formula & symmetry & method & result \\
\hline
orthorhombic N6 O1 Sb4 & Pnnm & PBEsol & shear modulus (Hill average) 20.18 GPa; Young's modulus (Hill average) 54.18 GPa; Poisson's ratio (Hill average) 0.342; longitudinal speed of sound in a polycrystal 4.503 km/s; transverse speed of sound in a polycrystal 2.205 km/s \\
TaMn4Mo5 & P4/mmm & PBEsol & volume 13.8 Å³ per atom \\
tetragonal Ag1 K1 Mn1 Te2 & I$\bar{4}$m2 & r2SCAN & mean electron mass 0.91 electron masses \\
cubic Ir1 Rh1 Ta6 & Pm$\bar{3}$ & PBEsol & Poisson's ratio (Hill average) 0.288; longitudinal speed of sound in a polycrystal 4.934 km/s; transverse speed of sound in a polycrystal 2.690 km/s; elastic Debye temperature 349.5 K \\